Calculated properties

compound  symmetry  functional  result
monoclinic AgAs₂O₇Pd  C2, no. 5  r2SCAN meta-GGA  elastic constant C11 186 GPa; elastic constant C12 61.9 GPa; elastic constant C13 88.5 GPa; elastic constant C22 115 GPa; elastic constant C23 91.9 GPa; elastic constant C33 143 GPa
Cu2ZnSiSe4  I-4  r2SCAN meta-GGA  energy offset between the first and second valence bands 0.01 eV
tetragonal SnTaV₂  P4/mmm, no. 123  r2SCAN meta-GGA  (ρλ)_max (worst transport axis) 15.8 ×10⁻¹⁶ Ω m²
triclinic C₁₄H₁₃IN₂PdS  P1̄, no. 2  HSE06 hybrid DFT  theoretical smallest direct band-gap energy Eg,dir 2.30 eV; theoretical electronic band gap Eg with SOC included 2.19 eV; theoretical minimum direct band gap with spin-orbit coupling 2.19 eV
orthorhombic CoNi₅  Amm2, no. 38  r2SCAN meta-GGA  density of electronic states at εF 1.29 per eV per atom
rhombohedral AsCdK₄P  R3m, no. 160  r²SCAN + SOC  r2SCAN+SOC band gap 1.10 eV
hexagonal Ag₂In₃La₃Rh  P6̄2m, no. 189  r2SCAN meta-GGA  bulk modulus B0 67 GPa
monoclinic C₄H₈ClN₃O  P2₁/c, no. 14  r²SCAN+rVV10  ΔEf -0.38 eV atom⁻¹
tetragonal In₂NZr₄  I4₁/amd, no. 141  r2SCAN meta-GGA  Zr 4d contribution to N(EF) in states per eV per Zr atom 0.62; In 5s contribution to N(EF) in states per eV per In atom 0.008; In 5p contribution to N(EF) in states per eV per In atom 0.12; N 2p contribution to N(EF) in states per eV per N atom 0.038
orthorhombic Co₄In₉Zr₁₁  Cmmm, no. 65  r2SCAN meta-GGA  nearest-neighbour Zr–Co distance 2.66 Å; nearest-neighbour Co–In distance 2.88 Å; nearest-neighbour In–In distance 2.92 Å; nearest-neighbour Zr–In distance 2.99 Å; nearest-neighbour Zr–Zr distance 3.14 Å
monoclinic O₈P₂SnSr  C2/m, no. 12  r2SCAN meta-GGA  Pugh's ductility index (B/G) 1.56; longitudinal sound velocity 5.75 km s⁻¹; shear wave velocity 3.38 km s⁻¹; Debye-averaged speed of sound 3.74 km s⁻¹; Debye temperature (ΘD) 470 K; minimum lattice thermal conductivity 1.2 W m⁻¹ K⁻¹
monoclinic CeK₂ScTe₄  P2/m, no. 10  HSE06 hybrid DFT  theoretical smallest direct band-gap energy Eg,dir 1.84 eV
CsBe2VF8  R-3  r²SCAN+U  theoretical electronic band gap 1.94 eV
LiCa2NSe  P4/mmm  r2SCAN meta-GGA  convex hull distance ΔE_hull 0.0 meV/atom; cohesion energy 4.02 eV atom⁻¹; crystallographic density Dx 3.24 g cm⁻³
AlCr2Te4  Fd-3m  r²SCAN+rVV10  net magnetization 0.99 Bohr magnetons per atom
monoclinic C₈H₁₃NO₃S  P2₁, no. 4  r²SCAN+rVV10 shifted to the HSE06 gap  n∞ 1.64; ion-clamped dielectric constant 2.69; index of refraction n for 589 nm light 1.66; double refraction at long wavelengths 0.059; optical anisotropy Δn (589 nm) 0.070; Abbe's number 43
orthorhombic S₄Sc₂Sn  Cmcm, no. 63  r²SCAN + SOC  spin splitting of the valence band 0.00 meV; valence-band spin-splitting coefficient α 0.00 eV Å; spin-splitting energy ΔE (CB) 0.00 meV; spin-splitting coefficient α for conduction electrons 0.00 eV Å
tetragonal GaIn₄RhY  P4/mmm, no. 123  r2SCAN meta-GGA  electron occupation of the 5p subshell per indium atom 1.9; In 5p-band center vs. EF (occupied states) -3.50 eV; electron occupation of the 4s subshell per gallium atom 1.2; Ga 4s-band center vs. EF (occupied states) -6.20 eV; electron occupation of the 4p subshell per gallium atom 2.1; Ga 4p-band center vs. EF (occupied states) -3.02 eV
Rb3PbMg2F9  P-3m1  HSE06 hybrid DFT  theoretical smallest direct band-gap energy Eg,dir 6.74 eV; theoretical electronic band gap Eg with SOC included 5.86 eV; theoretical minimum direct band gap with spin-orbit coupling 6.11 eV
monoclinic FeGe₂MgO₆  P2₁/c, no. 14  r²SCAN+U  electron occupation of the 2p subshell per oxygen atom 5.1; VBM-referenced center of mass of the occupied O 2p partial DOS -4.65 eV
monoclinic C₁₂H₈N₂O₅  C2/c, no. 15  r²SCAN+rVV10 shifted to the HSE06 gap  n (λ = 589 nm, E at 29° to a) 1.63; refractive index for 589 nm light polarised parallel to the b-axis 1.99; RI at 589 nm (31° from the c axis) 2.41
Dy2Co3Ga9  Cmcm  r2SCAN meta-GGA  electron occupation of the 4p subshell per gallium atom 2.1; Ga 4p-band center vs. EF (occupied states) -3.72 eV
trigonal Ca₃S₂Te  P3̄m1, no. 164  r²SCAN+rVV10  Pugh's ductility index (B/G) 1.46; longitudinal sound velocity 5.56 km s⁻¹; shear wave velocity 3.33 km s⁻¹; Debye-averaged speed of sound 3.69 km s⁻¹; Debye temperature (ΘD) 372 K; minimum lattice thermal conductivity 0.78 W m⁻¹ K⁻¹
orthorhombic AsLa₇S₅  Cmcm, no. 63  r²SCAN+rVV10  density of electronic states at εF 0.50 per eV per atom